SrNi2Ge (P63/mmc), r2SCAN structure | LAK | ⟨v$_F$⟩: 6.21 ×10⁵ m/s
Ta5Ni4P4 (I4/m), r2SCAN structure | r2SCAN meta-GGA | ⟨v$_F$⟩: 3.20 ×10⁵ m/s
ZrNiAl (P-62m), r2SCAN structure | DFT (PBEsol) | ⟨v$_F$⟩: 3.57 ×10⁵ m/s
cubic Ge6 Ru7 Sc4 (Im$\bar{3}$m), structure optimized with r2SCAN | r²SCAN+SOC | ⟨v$_F$⟩: 2.25 ×10⁵ m/s